We ran DFT (r2SCAN) on rhombohedral BiRe₃O₁₂ (R3c) and found that its calculated lowest direct energy gap with spin–orbit effects is 3.49 eV.
We ran DFT (r2SCAN) on tetragonal Ba₃Hf₂O₇ (I4/mmm) and found that its Vzz(Hf) is -2.84 ×10²¹ V/m², its asymmetry parameter η of the Hf EFG tensor is 0.00, its absolute value of the nuclear quadrupole coupling constant of hafnium is 232 MHz and its highest NQR transition frequency for Hf is 49.7 MHz.
We ran DFT (r2SCAN) on hexagonal YMg₃Pd₂ (P6/mmm) and found that its nearest-neighbour bond length d(Mg–Pd) is 2.70 Å and its nearest-neighbour bond length d(Y–Pd) is 3.27 Å.
We ran r2SCAN+rVV10 on rhombohedral Rb₃Np₃ZrS₈ (R-3m) and found that its absolute difference between majority- and minority-spin VBM energies is 2.16 eV and its opposite-spin conduction band edge above the CBM is 0.35 eV.
When Ti10Sb6P (P-31m) is calculated with DFT (r2SCAN), the 11 component of the elastic stiffness tensor in Voigt notation is 234 GPa, the 12 component of the elastic stiffness tensor in Voigt notation is 90.5 GPa, the 13 component of the elastic stiffness tensor in Voigt notation is 62.4 GPa, the 33 component of the elastic stiffness tensor in Voigt notation is 236 GPa, the 44 component of the elastic stiffness tensor in Voigt notation is 60.1 GPa and the 15 component of the elastic stiffness tensor in Voigt notation is 13.8 GPa.
When trigonal NaLaCdBr₆ (P-31c) is calculated with hybrid DFT (HSE06), the calculated band gap Eg is 4.59 eV.
We ran DFT (r2SCAN) on orthorhombic La₂Ga₃Si (Fmmm) and found that its Vzz(Si) is -1.62 ×10²¹ V/m² and its asymmetry parameter η of the Si EFG tensor is 0.04.
When Fe4CoAl (P4/mmm) is calculated with DFT (r2SCAN), the reflectance dip wavelength is 430 nm and the reflectance R(λ_dip) is 50 %.